First-principles data

Nb1 Rh1 [P4/mmm, #123], W(Nb) defect, x_W = 12.5% | GGA-PBEsol | density of states within about 0.4 eV of the Fermi energy 0.778 states/eV per atom
Ba1 Bi2 Sn1, thin film exposing the (001) face, thickness ≈ 9 Å, indices referred to the ordered cell, As substituted for the outermost Bi | GGA-PBEsol | average nearest-neighbour interatomic distance 2.956 angstrom | substituent–host nearest-neighbor distance in the film 2.801 angstrom
Co8 Nb1 Ti3 [Cm, #8], Ag(Ti) defect (next to 12 Co and 4 Ti), substitution level 1/9 | GGA-PBEsol (remark: doubtful: it relaxed to a cell whose proportions differ from the given one's by over 8%) | density of states within about 0.4 eV of the Fermi energy 1.385 states/eV per atom
Ca1 O6 Sr5 [C2/m, #12] | r²SCAN | a-axis lattice constant 6.251 angstrom | unit-cell edge length b 10.83 angstrom | unit-cell parameter c 6.246 angstrom | cell angle beta (conventional cell) 109.5 deg
Al1 Gd3 O6 [Cmc2₁, #36], neutral Cuᵢ defect, 40-atom supercell | HSE06 (remark: doubtful: the run may have ended in a false, metastable or unconverged electronic or spin state) | net spin magnetization integrated over the cell 83 μB
Pd5 Pt4 Zn1 (110) [Pmmm, #47], 4.5-Å-thick slab | r²SCAN | γ_surf 1.58 J/m^2
Mo1 Ni5 [F-43m, #216], Fe(Mo) defect, substitution level 1/4 | GGA-PBEsol | density of states within about 0.4 eV of the Fermi energy 1.070 states/eV per atom | spin polarization near EF -4.41 % | net spin magnetization integrated over the cell 5.55 μB | highest spin magnetic moment among all atomic sites 3.233 μB
Pt4Ni2GeSi2 [Pm], In substituting for Si (site 2 of 2), 1 in 8 | HSE06 | density of states within about 0.4 eV of the Fermi energy 0.204 states/eV per atom
CoCuO3 [R-3], (11-20) surface, 9.7 Å film | r²SCAN (remark: doubtful) | work function φ 6.18 eV
Pd3Ni3GeSi5 [P4mm], neutral O interstitial, 48-atom cell | r²SCAN | largest host-atom relaxation distance 0.520 angstrom
Al4 Sc1 Ti2 [I4/mmm, #139], neutral Hᵢ defect, 28-atom host supercell, chemical potentials taken from the elemental phases | GGA-PBEsol | E_form -0.64 eV
Li2RaSnSe4 [I-42m] | PET-MAD-S 1.6 (machine-learned potential) | atomic volume 28.8 A^3/atom
diphosphorus triselenide (P₂Se₃) [P2₁/c, #14] | PET-OMat-S+D3(BJ) (machine-learned potential) (remark: doubtful: it relaxed to a cell whose proportions differ from the given one's by over 8%) | atomic volume 23.8 A^3/atom
HfTaSe2Te2 [Cm] | vdW-DF | density of states within about 0.4 eV of the Fermi energy 0.472 states/eV per atom
Ag2AlGaSTe3 [P1] | OFR2 | conduction-band effective mass 0.12 mₑ
Ba1 Cl4 Pb1 [P4/mmm, #123] | GGA-PBEsol | lowest q = 0 optical phonon frequency ν_opt (minus sign if imaginary) 32.01 cm⁻¹
Cr2 Mn3 V1 [P4/mmm, #123] | r²SCAN+rVV10 | density of states within about 0.4 eV of the Fermi energy 1.189 states/eV per atom
rhombohedral antimony, Sc(Sb) defect, x_Sc = 1.85% | r²SCAN+SOC (remark: doubtful: the k-mesh, or the interpolation on it, may be too coarse) | density of states within about 0.4 eV of the Fermi energy 0.170 states/eV per atom
Cr6 Ge6 Y1 (10-11) [P6/mmm, #191], 3.9-Å-thick slab | HSE06 (remark: doubtful: it includes the strain energy of another functional's geometry) | γ_surf 1.66 J/m^2
C4 N4 Ta1 Zr7 [Pm, #6] | r²SCAN | a-axis lattice constant 7.797 angstrom | unit-cell edge length b 3.214 angstrom | unit-cell parameter c 7.864 angstrom
Fe2 La1 Si1 [R3m, #160] | LDA (remark: doubtful: it includes the strain energy of another functional's geometry) | ΔEf -0.32 eV/atom
N2 Nb1 Zr1 [P6₃mc, #186], neutral Zr(Nb) defect, 32-atom host supercell, chemical potentials taken from the elemental phases | GGA-PBEsol | E_form -1.28 eV
Co2NiAl3 [Cmmm] | r²SCAN | net magnetic moment μ 0.22 Bohr magnetons per atom
Co3 Ge4 Ni1 Zr4 [I-42m, #121] | SevenNet-0 (machine-learned potential) | transverse acoustic velocity vT in polycrystalline form 2.215 km/s | θD from elastic constants 296.1 K
B2 Mo1 Sc1 (010) [Amm2, #38], 9.7-Å-thick slab | GGA-PBEsol | density of states within about 0.2 eV of the Fermi energy 0.662 states/eV per atom
ordered Ba₁.₅Sr₁.₅Mg [Immm, #71] | PET-OMAD-S (machine-learned potential) | ΔEf -0.02 eV/atom
Ba1 Ge1 Pt1 Sr1 [R3m, #160] | GGA-PBEsol | density of states within about 0.2 eV of the Fermi energy 0.644 states/eV per atom | mean magnitude of the group velocity on the Fermi surface 2.734 10⁵ m/s | modulus of rigidity (Hill average) 8.74 GPa | Hill-averaged Young's modulus 23.09 GPa | stiffness matrix element C11 66.72 GPa | stiffness matrix element C12 28.48 GPa
Ru6 Sc5 Zr1 (001) [Immm, #71], 13.5-Å-thick slab | GGA-PBEsol | work function φ 4.13 eV
In3Se2 [R-3m], (10-11) surface, 10.5 Å film | r²SCAN | density of states within about 0.2 eV of the Fermi energy 0.230 states/eV per atom
V3Ru [Cmcm], (001) surface, 8.4 Å film | HSE03 | computed band gap Eg 0.00 eV
5H-CaAlSi [P-6m2] | LDA | density of states within about 0.4 eV of the Fermi energy 0.349 states/eV per atom
Ru3Co2 [P-3m1], (10-10) surface, 4.6 Å film | GGA-PBEsol | work function φ 4.93 eV